Task: estimate the DFT-PBEsol result for the band of the umbrella of CH3 bonded to C (mixed with the wag of CH2 bonded to C and N; 2 modes per cell) at the reacting site after the step O-H* + SiMe3(NEt2) → O-SiMe2(NEt2)* + CH4 on α-cristobalite SiO2(101) with 4.9 single silanols per nm² (1.6 nm² cell) (remark: not checked against measurements; the product may have lower forms).
Answer: surface-normal component of the infrared intensity per cell 17 km/mol